Computed values

According to a mean-field microkinetic model on optB88-vdW//rev-vdW-DF2 (worse than guessing on published processes), Rh growth on Rh(111) by thermal ALD with successive exposures to (1,5-cyclooctadiene)(cyclopentadienyl)rhodium, CH$_{3}$CH$_{2}$I and H$_{2}$ (doses: 10 Pa for 2 s then 100 Pa for 10 s then 100 Pa for 10 s, with 5 s purges, cod: 1,5-cyclooctadiene) (remark: this model missed its lab check; the model has no sink for the precursor's carbon, so any that stays limits growth; self-limited growth, with solid C favoured) has a net Rh loading per cycle at T = 300 °C of 1.3 atoms/nm².
According to a mean-field microkinetic model on rev-vdW-DF2 (worse than guessing on published processes), an AB-type thermal ALD process (A = [RhCl(PF₃)₂]2, B = SiH₃Cl) for RhSi on Si-terminated RhSi(011) in the MnP structure (lattice constants b < a < c) (doses: 10 Pa for 2 s then 100 Pa for 10 s, with 5 s purges) (remark: this model missed its lab check; growth from the precursor alone may be false; some by-products' volatility is assumed; saturation is unsure, as dense layers rebuild the surface; no growth of RhSi; that may be false, as this functional puts deposition too far uphill) has a net Rh loading per cycle at T = 100 °C of 0.00 atoms/nm², a net Si loading per cycle at T = 100 °C of 0.00 atoms/nm², a net Rh loading per cycle at T = 200 °C of 0.044 atoms/nm² and a net Si loading per cycle at T = 200 °C of 0.059 atoms/nm².